When the reaction C=C + HCl → C(Cl)-CH of one molecule with one C=C bond in hydrogenated amorphous carbon (a-C:H) with 36% H (modelled as C96H54) (at one 1.37 Å bond picked for a low product, with the attacked C bonded to 1 H and 2 C, and the double bond's other C to 3 C at angles of 108° and 127° to the bond, in the product) is calculated with r²SCAN+rVV10 (remark: the glass is a bond-switching model), the net Bader charge of the carbon atom under attack is 0.09 e, the Bader charge, other C of the double bond is 0.00 e, the AIM charge on the chlorine atom from the reactant molecule is -0.33 e and the partial charge (Bader) on the transferred H is 0.05 e.